Computed values

Task: estimate the r²SCAN+rVV10 result for K3S11Ta2 (C2/c).
Answer: m*_DOS (electrons) 5.8 m_e, Nc at room temperature 3.5e+20 cm⁻³, CB1–CB2 separation 0.00 eV, effective mass of holes 23 m_e, mdh* 8.6 m_e and 300 K effective density of valence-band states NV 6.3e+20 cm⁻³

Task: estimate the DFT-r2SCAN result for Ti2NiIr (Fmmm).
Answer: number of electrons in occupied 3d states per Ti atom 2.9, centre of gravity of the occupied Ti 3d states with respect to the Fermi energy -2.57 eV, number of electrons in occupied 3d states per Ni atom 8.8, centre of gravity of the occupied Ni 3d states with respect to the Fermi energy -2.25 eV, number of electrons in occupied 5d states per Ir atom 7.9 and centre of gravity of the occupied Ir 5d states with respect to the Fermi energy -4.01 eV

Task: estimate the DFT-r2SCAN result for OsSi2 (Cmce).
Answer: hole effective mass along the b axis 0.45 m_e, mh* along c 0.60 m_e and mh* along a 0.60 m_e

Task: estimate the DFT-r2SCAN result for Fe2Pt9In (P4/mmm).
Answer: unscreened plasma frequency 3.73 eV, rms Fermi velocity ⟨v_F²⟩^(1/2) 3.46 ×10⁵ m/s, ρ0λ product 13.5 ×10⁻¹⁶ Ω m², ωp,min 3.03 eV, plasma frequency along the direction where it is highest 4.03 eV and product of bulk resistivity and mean free path (ρ0λ) along the optimal axis 11.4 ×10⁻¹⁶ Ω m²

Q: What does DFT-r2SCAN give for YMg4Rh (Pmma)?
A: The ⟨q_Bader⟩(Y) is 1.34 e, the ⟨q_Bader⟩(Mg) is 0.82 e and the ⟨q_Bader⟩(Rh) is -4.60 e.

Task: estimate the DFT-r2SCAN result for Au5GaZn6 (Cmmm).
Answer: number of electrons in occupied 4p states per Ga atom 3.1 and centre of gravity of the occupied Ga 4p states with respect to the Fermi energy -4.25 eV

Task: estimate the DFT-r2SCAN result for BaP3Pd3Sr (Immm).
Answer: unscreened intraband plasma energy 3.10 eV, minimum principal-axis bare plasma energy ħω_p,min 1.85 eV, energy of the lowest-lying plasmon 13.03 eV, percentage of solar radiation absorbed by an opaque slab 57 %, VLT (10 nm film) 44 % and width of the photon-energy range with hyperbolic dispersion 0.00 eV

Q: What does r²SCAN with spin–orbit coupling give for Cl4Cs2I2Ti (I4/mmm)?
A: The hole-band spin splitting is 0.00 meV, the linear spin-splitting coefficient for holes is 0.00 eV Å, the magnitude of the conduction-band spin splitting is 0.00 meV and the conduction band spin splitting parameter αc is 0.00 eV Å.